Simulation summary

1. pristine TiN(100), TiI4 adsorbed on a full inhibitor layer of aniline (bound by aniline → C6H6N* + ½ H2; 4.5 per nm²), less one molecule per cell,, 1.78 nm² cell, gas at 10 Pa: transition-state theory on optB88-vdW//r2SCAN+rVV10 (remark: not checked against measurements; with estimated vibrations) base-10 logarithm of the equilibrium fractional coverage of the intact adsorbate at 400 °C, without reactions -8.3
2. W(110) (clean surface), reaction HfCp(OMe)3 → Hf(C5H5)(OMe)2* + OMe* (HfCp(OMe)3 = (cyclopentadienyl)trimethoxohafnium) at a full inhibitor layer of butanethiol (bound by BuSH → C4H9S* + ½ H2; 6.1 per nm²), 1.48 nm² cell, gas at 10 Pa: transition-state theory on r2SCAN+rVV10 (remark: not checked against measurements; from a constrained structure, not a true saddle; the inhibitors move aside, over an unknown barrier; with estimated vibrations) log10 of the prefactor of the reaction from the adsorbed state in s⁻¹ at 250 °C 8.2, log10(k/s⁻¹) from the adsorbed state at 250 °C -66.2
3. (-111) facet of monoclinic HfO2 bearing 2.3 terminal and 2.3 bridging hydroxyl (OH) groups per square nanometer, tetrakis(dimethylamido)hafnium adsorbed on a full inhibitor layer of (dimethylamino)trimethylsilane (bound by SiMe3(NMe2) + H* → SiC3H9* + C2H7N; 3.1 per nm²), less one molecule per cell,, 1.31 nm² cell: HSE06-D3(BJ)//r2SCAN+rVV10 (remark: not checked against measurements; the reference layer relaxed to a lower form) molecular adsorption energy (negative if bound) -0.84 eV
4. amorphous SiO2 with 4.1 OH per nm², reaction AlHMe2 → AlC2H6* + H* (AlHMe2 = hydridodimethylaluminium), 1.45 nm² cell, gas at 10 Pa: transition-state theory on HSE06-D3(BJ)//r2SCAN+rVV10 (remark: r2SCAN+rVV10 missed its lab check on sticking probabilities; one patch of a glass that a learned potential made; the slab has a lower form; with estimated vibrations) log10 of the site-normalised net rate (s⁻¹) at 150 °C, parallel reactions not considered -0.9, log10 of the site-normalised net rate (s⁻¹) at 250 °C, parallel reactions not considered 0.2, log10 of the site-normalised net rate (s⁻¹) at 350 °C, parallel reactions not considered 0.0, log10 of the site-normalised net rate (s⁻¹) at 450 °C, parallel reactions not considered -0.3